{"formula": "BiSbTe₂", "sg": "#156", "case": "Se-for-Sb substitution (site 1 of 3), on 1 of 9 sublattice sites", "xc": "PBE+D3", "calculated gap between filled and empty levels [eV]": 0.000}
{"formula": "Na₇LiSe₄", "sg": "#215", "xc": "DFT (PBE)", "transverse speed of sound in a polycrystal [km/s]": 2.319, "elastic Debye temperature [K]": 259.9}